Computed values

Q: What does r2SCAN meta-GGA give for Cd$_{2}$Ge$_{2}$AsP$_{3}$ in C2?
A: The V/N is 23.1 Å³ per atom.

Task: estimate the r2SCAN meta-GGA result for Ca$_{3}$Pd$_{15}$Bi$_{2}$ in P6$_{3}$/mmc.
Answer: shear modulus 38 GPa and Young's modulus 104 GPa

Q: What does r2SCAN+rVV10 give for Sn$_{3}$O$_{4}$F$_{4}$ in C2/c?
A: The energy above the lowest-energy combination of other phases is 31 meV per atom.

Task: estimate the r2SCAN+U result for Ba$_{4}$Mn$_{4}$SbO$_{3}$(PO$_{4}$)(P$_{2}$O$_{7}$)$_{3}$ in P1.
Answer: compression modulus 62 GPa

Task: estimate the HSE06 hybrid DFT result for Sc4Nb4F27 in P-1.
Answer: calculated direct band gap 0.69 eV

Task: estimate the r2SCAN meta-GGA result for HfPt5Bi2 in I4/mmm.
Answer: V/N 20.4 Å³ per atom

Task: estimate the r2SCAN+rVV10 result for BeTe (beryllium telluride) in P6$_{3}$mc.
Answer: V/N 22.5 Å³ per atom

Task: estimate the r2SCAN meta-GGA result for a Hf$_{2}$ZrO$_{6}$(210) slab in P4$_{2}$/mnm.
Answer: E$_{surf}$ 1.59 J m-2

Task: estimate the r2SCAN meta-GGA result for the (001) surface plane of MoB (molybdenum monoboride) in Pnma.
Answer: E$_{surf}$ 3.12 J m-2

Task: estimate the r2SCAN+rVV10 result for the (001) surface of MoS3 in P21/m.
Answer: E$_{surf}$ 0.19 J m-2

Task: estimate the r2SCAN meta-GGA result for BeGeAs2 in I-42d.
Answer: compression modulus 77 GPa

Task: estimate the r2SCAN+rVV10 result for Ca2TeSe in P63/mmc.
Answer: net magnetization 0.00 μB/atom

Q: What does r2SCAN meta-GGA give for VGeSi in P3$_{2}$12?
A: The V/N is 13.4 Å³ per atom.

Q: What does HSE06 hybrid DFT give for CaZn$_{2}$MnN$_{16}$H$_{32}$Cl$_{8}$ in P2/m?
A: The calculated band gap is 5.18 eV.

Task: estimate the r2SCAN+rVV10 result for InGa3Te4 in Pm.
Answer: formation energy from the elements -0.41 eV/atom

Task: estimate the r2SCAN meta-GGA result for CsRh$_{6}$Al$_{4}$As$_{2}$ in P4/mmm.
Answer: V/N 17.5 Å³ per atom

Q: What does r2SCAN meta-GGA give for Y$_{4}$Zr$_{3}$O$_{12}$ in P$\bar{1}$?
A: The calculated band gap is 4.71 eV.

Q: What does r2SCANh give for Cu$_{16}$GeB$_{16}$Se$_{15}$S$_{16}$ in P1?
A: The calculated band gap is 0.81 eV.

Q: What does r2SCAN meta-GGA give for Mn$_{3}$MoN$_{4}$ in P6$_{3}$/mmc?
A: The V/N is 9.6 Å³ per atom.

Task: estimate the r2SCAN meta-GGA result for ScTa$_{2}$O$_{6}$ in P321.
Answer: calculated band gap 0.00 eV

Q: What does r2SCAN+rVV10 give for Pb9TiO11 in P4?
A: The formation energy from the elements is -1.52 eV/atom.

Task: estimate the r2SCAN meta-GGA result for Li$_{8}$Hf$_{3}$TiN$_{8}$ in P$\bar{1}$.
Answer: net magnetization 0.00 μB/atom

Task: estimate the r2SCAN meta-GGA result for Cr$_{2}$WO$_{6}$ in P$\bar{3}$1m.
Answer: compression modulus 261 GPa

Q: What does the study of adsorption in HSE06+D4 (starting from r2SCAN's structures) give for a Bi$_{2}$GeO$_{5}$(310) slab in Cmc2$_{1}$?
A: The adsorption energy of hydrogen from HSE06 with the D4 dispersion correction is -0.49 eV.